Simulation summary

F-43m GaP(110) on F-43m AlAs(110) was studied in r2SCAN+rVV10, where its VBO (film − the substrate) equals 0.00 eV.

Within r2SCAN+rVV10, the CdSe(110) [F$\bar{4}$3m]/AgInSe$_2$(110) [I$\bar{4}$2d] interface (remark: not checked against measurements) is found to have a VBO (film − the substrate) of -0.41 eV and a CBO (film − the substrate) of 0.17 eV.

Within r2SCAN+rVV10 with HSE06 band edges, P63/mmc MoSe2(0001) on P42/mnm GeO2(100) is found to have a VBO (film − the substrate) of 3.74 eV and a CBO (film − the substrate) of 1.39 eV.

Within r2SCAN+rVV10 with HSE06 band edges, Pna21 CdP2(010) on I23 Bi12SiO20(100) is found to have a VBO (film − the substrate) of 1.78 eV.

Fm-3m HfO2(111) on R-3m Bi2Se3(0001) was studied in r2SCAN+rVV10 with HSE06 band edges, where its VBO (film − the substrate) equals -1.85 eV.

the MoTe$_2$(0001) [P6$_3$/mmc]/YNiSb(110) [F$\bar{4}$3m] interface was studied in r2SCAN+rVV10 with HSE06 band edges, where its VBO (film − the substrate) equals -0.74 eV and its CBO (film − the substrate) equals 0.07 eV.

the HgF$_2$(100) [Fm$\bar{3}$m]/SrS(100) [Fm$\bar{3}$m] interface was studied in r2SCAN+rVV10 with HSE06 band edges, where its VBO (film − the substrate) equals -1.67 eV and its CBO (film − the substrate) equals -2.61 eV.

R3m GeTe(11-20) on P21/c Ba2TiO4(10-1) was studied in r2SCAN+rVV10 with HSE06 band edges, where its VBO (film − the substrate) equals 3.39 eV and its CBO (film − the substrate) equals -1.67 eV.